Calculated properties

[the study of adsorption in HSE06 (starting from r²SCAN's structures)] Ta2NiAs(100) surface (P21/m): adsorption energy of H by HSE06 = -0.847 eV
[the study of adsorption in HSE06 (starting from r²SCAN's structures)] BaYCuTe3(130) surface (Cmcm): adsorption energy of H by HSE06 = 1.28 eV